When SnO in Pmn21 is calculated with r2SCAN (remark: doubtful: it includes the strain energy of another functional's geometry), the energy relative to the Cmce structure is -59.90 meV/atom.